The (110) face of tetragonal Pd2Ag2Al in I4/mmm, #139 (8.2 Å thick) was studied in MS0 (remark: doubtful), where its density of states within about 0.2 eV of the Fermi level equals 0.257 states/eV per atom.

Ti2Au in I4/mmm was studied in GGA-PBEsol, where its density of states within about 0.2 eV of the Fermi level equals 0.497 states/eV per atom, its mean Fermi velocity equals 3.843 10⁵ m/s, its shear modulus (Hill average) equals 54.68 GPa, its Young's modulus (Hill average) equals 146.2 GPa, its elastic constant C11 equals 225.0 GPa and its elastic constant C12 equals 79.66 GPa.

Within mBEEF, the (111) face of cubic CrIr3 in Pm-3m, #221 (6.5 Å thick) is found to have a density of states within about 0.2 eV of the Fermi level of 1.076 states/eV per atom and a largest spin moment on one atom of 2.996 μB.

The (100) surface of Pd2Au3In2 in C2/m (8.6 Å film) was studied in r²SCAN (remark: doubtful), where its density of states within about 0.2 eV of the Fermi level equals 0.388 states/eV per atom.

tetragonal HfTi3C2N2 in P4mm, #99 was studied in HSE, where its density of states within about 0.2 eV of the Fermi level equals 0.213 states/eV per atom.

Within GGA-PBEsol, tetragonal BaMg2Si2 in I4/mmm, #139 is found to have a density of states within about 0.2 eV of the Fermi level of 0.318 states/eV per atom.

Within HSE, the (110) face of tetragonal Ni2AgAl3 in P4/mmm, #123 (6.1 Å thick) is found to have a density of states within about 0.2 eV of the Fermi level of 0.245 states/eV per atom.

Within GGA-PBEsol, the (001) face of orthorhombic TiTaB3 in Cmcm, #63 (9.2 Å thick) is found to have a density of states within about 0.2 eV of the Fermi level of 0.344 states/eV per atom.